1. O vacancy near the amorphous SiO₂/amorphous InGaZnO₄ interface, site with 2 In and 1 Si neighbors in amorphous SiO₂, 0.1 Å away from interface 2: r²SCAN (remark: one site in one model; one charge is only metastable; a nearby site is lower; a lower state of another sort isn't counted; the same calculation in HSE06 missed its lab check) transition level above valence band of amorphous InGaZnO4 (+2/+1) 1.54 eV
2. O-deficient site (V_O) with added N close to the a-Al₂O₃/a-InGaZnO₄ interface, depth in a-InGaZnO₄ = 2.5 Å, relative to interface 2: HISS (remark: one site in one model; the glass itself may hold the carrier; includes a wider rearrangement of the stack; the same calculation in HSE06 missed its lab check) transition level above valence band of amorphous InGaZnO4 (+2/-1) 2.65 eV